calcium nickel silicide Ca$_2$NiSi$_2$ (C2/m, no. 12)
functional: r²SCAN
elastic tensor component C$_{11}$: 98.0 GPa
elastic tensor component C$_{12}$: 48.8 GPa
elastic tensor component C$_{13}$: 36.1 GPa
elastic tensor component C$_{22}$: 101 GPa
elastic tensor component C$_{23}$: 54.9 GPa
elastic tensor component C$_{33}$: 123 GPa

C$_6$H$_{16}$N$_2$O$_7$P$_2$Zn (P$\bar{1}$, no. 2)
functional: r2SCAN+rVV10
elastic tensor component C$_{44}$: 11.4 GPa
elastic tensor component C$_{55}$: 22.2 GPa
elastic tensor component C$_{66}$: 31.7 GPa
elastic tensor component C$_{14}$: 11.1 GPa
elastic tensor component C$_{15}$: -16.9 GPa
elastic tensor component C$_{16}$: -27.2 GPa

Ru2HfAl (P4/mmm)
functional: r²SCAN
elastic tensor component C$_{11}$: 334 GPa
elastic tensor component C$_{12}$: 172 GPa
elastic tensor component C$_{13}$: 134 GPa
elastic tensor component C$_{33}$: 371 GPa
elastic tensor component C$_{44}$: 95.4 GPa
elastic tensor component C$_{66}$: 124 GPa

intermetallic Y$_3$Zn$_4$Sn$_2$ (C2/m, no. 12)
functional: r²SCAN
elastic tensor component C$_{11}$: 125 GPa
elastic tensor component C$_{12}$: 52.3 GPa
elastic tensor component C$_{13}$: 26.4 GPa
elastic tensor component C$_{22}$: 153 GPa
elastic tensor component C$_{23}$: 45.2 GPa
elastic tensor component C$_{33}$: 149 GPa

double perovskite RuYbBa$_2$O$_6$
functional: r²SCAN
elastic tensor component C$_{11}$: 298 GPa
elastic tensor component C$_{12}$: 78.0 GPa
elastic tensor component C$_{44}$: 75.5 GPa

SrCo2(AsO4)2 (P-1)
functional: r2SCAN+U
elastic tensor component C$_{44}$: 46.6 GPa
elastic tensor component C$_{55}$: 42.2 GPa
elastic tensor component C$_{66}$: 41.4 GPa
elastic tensor component C$_{14}$: -11.3 GPa
elastic tensor component C$_{15}$: -13.1 GPa
elastic tensor component C$_{16}$: 7.0 GPa

IrY$_4$Te$_2$S (P2/m, no. 10)
functional: r2SCAN+rVV10
elastic tensor component C$_{11}$: 115 GPa
elastic tensor component C$_{12}$: 45.1 GPa
elastic tensor component C$_{13}$: 49.4 GPa
elastic tensor component C$_{22}$: 125 GPa
elastic tensor component C$_{23}$: 50.5 GPa
elastic tensor component C$_{33}$: 115 GPa

SrPdPt2 (R-3m)
functional: r²SCAN
elastic tensor component C$_{11}$: 221 GPa
elastic tensor component C$_{12}$: 103 GPa
elastic tensor component C$_{13}$: 90.7 GPa
elastic tensor component C$_{33}$: 221 GPa
elastic tensor component C$_{44}$: 50.5 GPa
elastic tensor component C$_{14}$: 7.8 GPa

Sr3B6O11(OH)2 (P-1)
functional: r²SCAN
elastic tensor component C$_{44}$: 45.8 GPa
elastic tensor component C$_{55}$: 52.7 GPa
elastic tensor component C$_{66}$: 31.8 GPa
elastic tensor component C$_{14}$: 3.3 GPa
elastic tensor component C$_{15}$: -9.0 GPa
elastic tensor component C$_{16}$: -5.4 GPa

silver bismuth aluminum sulfide Ag$_2$BiAlS$_4$ (Pmn2$_1$, no. 31)
functional: r²SCAN
elastic tensor component C$_{11}$: 111 GPa
elastic tensor component C$_{12}$: 48.3 GPa
elastic tensor component C$_{13}$: 50.8 GPa
elastic tensor component C$_{22}$: 51.9 GPa
elastic tensor component C$_{23}$: 25.1 GPa
elastic tensor component C$_{33}$: 69.3 GPa

LaAgZn (Imm2)
functional: r²SCAN
elastic tensor component C$_{44}$: 14.5 GPa
elastic tensor component C$_{55}$: 20.3 GPa
elastic tensor component C$_{66}$: 14.5 GPa

RuOF$_2$ (P2$_1$/c, no. 14)
functional: r²SCAN
elastic tensor component C$_{44}$: 41.3 GPa
elastic tensor component C$_{55}$: 36.8 GPa
elastic tensor component C$_{66}$: 19.9 GPa
elastic tensor component C$_{15}$: 1.4 GPa
elastic tensor component C$_{25}$: 5.8 GPa
elastic tensor component C$_{35}$: 8.4 GPa

intermetallic Ca$_2$LaIn$_9$ (P4/mmm, no. 123)
functional: r²SCAN
elastic tensor component C$_{11}$: 77.2 GPa
elastic tensor component C$_{12}$: 31.8 GPa
elastic tensor component C$_{13}$: 31.5 GPa
elastic tensor component C$_{33}$: 75.1 GPa
elastic tensor component C$_{44}$: 30.7 GPa
elastic tensor component C$_{66}$: 28.9 GPa

intermetallic HfNi$_4$Ir (F$\bar{4}$3m, no. 216)
functional: r²SCAN
elastic tensor component C$_{11}$: 383 GPa
elastic tensor component C$_{12}$: 162 GPa
elastic tensor component C$_{44}$: 123 GPa

HgAsP (C2, no. 5)
functional: r2SCAN+rVV10
elastic tensor component C$_{46}$: 0.6 GPa

Ni8Bi8SI (P4)
functional: r²SCAN
remark: elastically unstable
elastic tensor component C$_{16}$: -0.4 GPa